{"formula": "β-Si3N4(0001) with 6.0 NH2 and 6.0 NH per nm²", "case": "surface N atom (bonded to 2 H and Si, and to Hf of the adsorbate; donating an H bond to N; 0.1 Å above the adsorbate-free surface's top heavy atom; one of 2 alike) beside the adsorbed product of the step N-HfCl(NH2)2* + NH3 → N-Hf(NH2)3* + HCl (earlier: HfCl4 binds at N-H and loses Cl as HCl, then NH3 replaces the grafted group's Cl with NH2, releasing HCl (twice)), coverage 0.67 per nm²", "xc": "r2SCAN on r2SCAN+rVV10 geometries", "remark": "the product may have lower forms", "ground-state partial charge on N from Bader analysis [e]": -1.64, "Bader charge on N in the core-hole state, including the charge of the hole [e]": -1.42, "max–min spread in initial-state N 1s chemical shifts among like atoms [eV]": 0.06}